Computed values

| Formula | Space group | Method | Magnetic moment per atom [μB/atom] |
|---|---|---|---|
| Fe4CoAl5 | P4/mmm | r2SCAN | 0.00 |